2D heterojunction of monolayer InSe and polar α-In2Se3-structured monolayer Ga2Te3, 1x1 on 1x1, misfit strain in the polar layer, its P away from InSe, 6-coordinate side at the interface by r2SCAN+rVV10 (remark: not checked against measurements) -> calculated band gap 0.26 eV
VSi2 [No. 180], Si randomly substituted for V, c = 5.8/100 per lattice site, or 17% relative to V sites only by LDA on PBEsol geometries -> density of states at the Fermi level 0.46 states/(eV atom)